DFT results

DFT-r2SCAN gives an O atom (bonded to 4 Zn; 2.85 Å from the defect) at interstitial H (charge +1; as a hydroxyl; nearest metals Zn at 2.3 Å, In at 2.5 Å, In at 2.5 Å, In at 2.7 Å and In at 2.8 Å) in amorphous In-Zn mixed oxide with a molar In-to-Zn ratio of 1:3 (remark: not checked against measurements; a learned potential made the glass; without the cell's charged background, about 0.2 eV higher per unit of positive charge; with the core hole its sign may differ) an initial-state O 1s binding energy relative to the average for oxygen in the defect-free film of 0.12 eV and a defect-induced initial-state shift in the O 1s binding energy of the same atom of 0.04 eV. PBE0-D3(BJ)/SMD//B3LYP-D4 predicts that the BN cluster model B(NH2)(OH)–NHB(NH2)2 undergoing B–N bond cleavage by H3PO4 (aq) (microsolvated by 3 extra waters, 1 mol/L etchant, associative route) (remark: this method missed its lab check; the change with temperature is unreliable; probably overstates the barrier, as another protonated group would leave first) has a log10 of the Eyring rate constant per bond (s⁻¹) at 80 °C and 1 M etchant of 6.0 and a log10 of the Eyring rate constant per bond (s⁻¹) at 160 °C and 1 M etchant of 6.9.